[r2SCAN meta-GGA] Ga3Pt2IrNbZr2Li3 in Imm2, orthorhombic: magnetic moment = 0.00 μB/atom
[r2SCAN+rVV10] bismuth oxide (Bi2O3) in C2/c, monoclinic: mean refractive index change per unit pressure = 38.16 10⁻³ per GPa, largest stress-optical coefficient = 16.75 per TPa, highest AO figure of merit for longitudinal acoustic waves = 107.60 10⁻¹⁵ s³/kg, maximum Brillouin figure of merit n⁷p²/(ρv) = 944.9 10⁻⁹ m² s/kg